Calculated properties

At the r2SCAN+rVV10 level, TiIr2O7 in P21/c shows a largest atomic moment of 0.22 μB, a magnetisation of 0.00 T, a size of the spin polarisation at Fermi level of 0.00 % and a lead of parallel spins over the best other order of -12 meV per magnetic atom. At the r2SCAN+rVV10 level, LaMg2MnGaP4 in Cm shows a largest atomic moment of 3.93 μB, a magnetisation of 0.00 T and a lead of parallel spins over the best other order of -154 meV per magnetic atom. At the r2SCAN+rVV10 level, WSb2Se5 in P-1, No. 2 shows a magnetic moment of 0.00 μB/atom. At the DFT-r2SCAN level, the (110) surface of intermetallic NaIn3 in Pnma, No. 62 shows a work function of 3.72 eV. According to DFT-r2SCAN, ZrMnFe in Amm2 has a density of 7.15 g/cm³, an energy above competing phases of 43 meV/atom, a cohesive energy of 4.67 eV/atom and a states at Fermi level of 0.60 per eV per atom. According to DFT-r2SCAN, the (111) surface of FeCoIr2 in I-4m2 has a work function of 4.85 eV. According to DFT-r2SCAN, the (100) surface of calcium rhodium oxide (Ca2RhO5) in Pna2_1, No. 33 has a surface energy of 0.91 J/m2. According to DFT-r2SCAN, copper vanadium oxide (CuV8O20) in Pmm2, No. 25 has a volume of 12.9 Å³/atom. At the r2SCAN+rVV10 level, SnN2O6 in P21 shows a formation energy of -0.76 eV/atom. According to DFT-r2SCAN, gallium vanadium oxide (GaV12O30) in Pmm2, No. 25 has a volume of 12.8 Å³/atom. At the r2SCAN+rVV10 level, molybdenum sulfide (Mo2S7) in P3, No. 143 shows a volume of 20.1 Å³/atom. At the DFT-HSE06 level, cesium beryllium germanide (Cs6BeGe8) in Fmm2, No. 42 shows a volume of 36.4 Å³/atom. At the DFT-r2SCAN level, downeyite (SeO2) shows a magnetic moment of 0.00 μB/atom. According to DFT-r2SCAN, BaSiH6 in R-3m, No. 166 has a mass that the first step gives off as H2 of 2.35 %. According to DFT-r2SCAN, magnesium vanadium oxide (Mg8VO9) in I4/mmm, No. 139 has a formation energy of -2.88 eV/atom. According to DFT-r2SCAN, barium oxide (BaO) in F-43m, No. 216 has an electronic permittivity by r2SCAN of 3.54. Measurements on BaO (rock-salt, Fm-3m) find an electronic permittivity of 3.8. According to r2SCAN+U, BaNi2Cl6 in Fd-3m has a largest atomic moment of 1.65 μB, a magnetisation of 0.00 T and a lead of parallel spins over the best other order of -24 meV per magnetic atom. According to DFT-r2SCAN, niobium vanadium germanide (Nb3V2Ge) in P4_2/mmc, No. 131 has a density of 7.81 g/cm³, an energy above competing phases of 98 meV/atom, a cohesive energy of 5.61 eV/atom and a states at Fermi level of 1.07 per eV per atom. According to r2SCAN+rVV10, bismuth copper oxide (Bi2Cu2O5) in R-3m, No. 166 has a density of 8.52 g/cm³, an energy above competing phases of 276 meV/atom, a cohesive energy of 3.91 eV/atom and a states at Fermi level of 0.16 per eV per atom. At the DFT-HSE06 level, matlockite-type SrIF shows a theoretical least direct gap of 5.53 eV. At the DFT-r2SCAN level, Ca4ScAsS4 in I4/mmm, No. 139 shows a magnetic moment of 0.00 μB/atom. According to DFT-r2SCAN, iridium vanadium oxide (IrVO4) in I4_1md, No. 109 has a density of 8.27 g/cm³, an energy above competing phases of 32 meV/atom and a cohesive energy of 5.63 eV/atom. At the r2SCAN+rVV10 level, β-V2O5 shows a shear modulus of 48 GPa and a Young's modulus of 115 GPa. According to DFT-r2SCAN, copper gold germanide (Cu2AuGe) in P2_1/m, No. 11 has a volume of 14.8 Å³/atom.